Calculated properties

Crystal, Space group, System, Theory, Remark, net magnetization [Bohr magnetons per atom]
Cs2NiBr5, "I4mm, no. 107", -, DFT-HSE06, -, 0.12
LaCrCl3F3, "Fmm2, no. 42", -, DFT-r2SCAN, -, 0.38
Fe2Pd8Al(100) slab, "C2/m, no. 12", 6.6 Å film, DFT-r2SCAN, -, 0.79
Fe2Rh3Au3Al4, "I4/mmm, no. 139", -, DFT-PBEsol, -, 0.53
BaCoAuP(100) slab, "P4/nmm, no. 129", 3.8 Å film, BEEF-vdW, -, 0.00
Mn2CoO6, "C2/m, no. 12", "two-dimensional (2D) nanosheet, 2 layers", HSE06+D3(BJ), not the ground state, 0.78
Mg2TiAu3(101) slab, "P4/mmm, no. 123", 12.1 Å film, r²SCAN+D3(BJ)-ATM, -, 0.20
Co5CuGa4, P4/mmm, "(110) surface, 6.0 Å film", DFT-HSE06, -, 0.77
FePt4Pd(110) slab, "P4/mmm, no. 123", 7.7 Å film, DFT-r2SCAN, -, 0.78
dicobalt carbide(110) slab, "Pnnm, no. 58", 12.2 Å film, DFT (LDA), -, 0.15
FeMn5Pt4, "Amm2, no. 38", -, DFT-r2SCAN, -, 2.40
La2PdCuO6, -, "thin (11-20)-oriented layer, about 8 Å thick", TM, -, 0.03
HfZrVN3, "Imm2, no. 44", -, DFT-HSE06, -, 0.37
K2MnGeF6(10-10) slab, "R-3, no. 148", 5.2 Å film, DFT-PBEsol, -, 0.50
HfFePtAl(110) slab, "F-43m, no. 216", 10.9 Å film, mBEEF, -, 0.38
Na2AuCoO4, "Amm2, no. 38", -, DFT-r2SCAN, not the ground state, 0.25
Fe2Co3, R-3m, -, DFT-PBEsol, not the ground state, 1.70
BaRhBiO6, P312, -, DFT-PBEsol, -, 0.22
SrCoGe2(11-20) slab, "R-3m, no. 166", 8.0 Å film, DFT-r2SCAN, doubtful, 0.33
HfNi8, I4/mmm, -, DFT-PBEsol, -, 0.21
Fe4Co5(100) slab, "I4/mmm, no. 139", 8.4 Å film, DFT-PBEsol, -, 2.20
Fe4ZnGa, C2/m, "(110) surface, 10.5 Å film", DFT-PBEsol, -, 1.56
L12 Fe3Ga, Pm-3m, "(311) surface, 4.3 Å film", DFT-r2SCAN, -, 2.04
hexagonal CsVCl3, P63/mmc, "(11-20) surface, 7.2 Å film", HSEsol, not the ground state, 0.60